First-principles data

Sn migration by the vacancy mechanism in RuTi (Pm-3m) (on Ru's site, paired with a vacancy of Ru, rich limits set by the pure elements or spontaneous vacancies, ignoring other compounds) was studied in optB86b-vdW on r²SCAN geometries (remark: the same calculation in r2SCAN missed its lab check; a structure wasn't relaxed in its final electronic state; an upper bound; diffusion in real samples may be far faster), where its E<sub>a</sub> for diffusion, equilibrium c<sub>v</sub>, Ru-rich equals 6.56 eV and its E<sub>a</sub> for diffusion, equilibrium c<sub>v</sub>, Ti-rich equals 5.04 eV.

Within optB86b-vdW on r²SCAN geometries, Si diffusion by exchange with a vacancy in nickel monoaluminide (Pm-3m) (solute Si substituted for Ni plus an Ni vacancy as the starting pair, whose minimum-energy configuration has Si on the Al site, rich conditions bounded by the pure elements or by vacancies forming spontaneously, ignoring competing phases) (remark: the same calculation in r2SCAN missed its lab check; an upper bound; diffusion in real samples may be far faster) is found to have an E<sub>a</sub> for diffusion, equilibrium c<sub>v</sub>, Ni-rich of 2.88 eV and an E<sub>a</sub> for diffusion, equilibrium c<sub>v</sub>, Al-rich of 1.82 eV.

Within RPBE on r²SCAN geometries, Pd diffusion by exchange with a vacancy in niobium trialuminide (I4/mmm) (at an Al lattice site with a paired Al vacancy, rich limits bounded by the pure elements or by spontaneously forming vacancies, no competing compounds included) (remark: the same calculation in r2SCAN missed its lab check; diffusion in real samples may be far faster) is found to have an E<sub>a</sub> for diffusion, equilibrium c<sub>v</sub>, Nb-rich of 3.53 eV and an E<sub>a</sub> for diffusion, equilibrium c<sub>v</sub>, Al-rich of 4.09 eV.

Zr diffusion by exchange with a vacancy in Mo<sub>3</sub>Al (Pm-3n) (at a Mo lattice site with a paired Mo vacancy, rich limits bounded by the pure elements or by spontaneously forming vacancies, no competing compounds included) was studied in PBEsol on r²SCAN geometries (remark: the same calculation in r2SCAN missed its lab check; an upper bound; diffusion in real samples may be far faster), where its E<sub>a</sub> for diffusion, equilibrium c<sub>v</sub>, Mo-rich equals 6.65 eV and its E<sub>a</sub> for diffusion, equilibrium c<sub>v</sub>, Al-rich equals 6.33 eV.

Within DFT (r2SCAN), Ge diffusion by exchange with a vacancy in Ta<sub>2</sub>AlC (P6<sub>3</sub>/mmc) (on the Al sublattice, in a pair with one Al vacancy) (remark: this method missed its lab check; diffusion in real samples may be far faster) is found to have an activation energy of diffusion with equilibrium vacancies, referenced to bulk Al of 3.41 eV.

Within DFT (r2SCAN), Nb diffusion by exchange with a vacancy in platinum dialuminide (Fm-3m) (at an Al lattice site with a paired Al vacancy, rich limits bounded by the pure elements or by spontaneously forming vacancies, no competing compounds included) (remark: this method missed its lab check; diffusion in real samples may be far faster) is found to have an E<sub>a</sub> for diffusion, equilibrium c<sub>v</sub>, Pt-rich of 2.13 eV and an E<sub>a</sub> for diffusion, equilibrium c<sub>v</sub>, Al-rich of 3.58 eV.

Cd migration by the vacancy mechanism in Pd2Si (P-62m) (on Pd's site, paired with a vacancy of Pd, rich limits set by the pure elements or spontaneous vacancies, ignoring other compounds) was studied in optB86b-vdW on r²SCAN geometries (remark: the same calculation in r2SCAN missed its lab check; diffusion in real samples may be far faster), where its E<sub>a</sub> for diffusion, equilibrium c<sub>v</sub>, Pd-rich equals 2.80 eV and its E<sub>a</sub> for diffusion, equilibrium c<sub>v</sub>, Si-rich equals 1.79 eV.

Within DFT (r2SCAN), Ru diffusion by exchange with a vacancy in titanium (P6<sub>3</sub>/mmc) (on the Ti sublattice, in a pair with one Ti vacancy) (remark: this method missed its lab check on differences between solutes; a lower path may be missing) is found to have an intrinsic diffusion activation energy (equilibrium vacancies) of 2.80 eV and an activation energy of diffusion at a fixed vacancy concentration of 0.47 eV.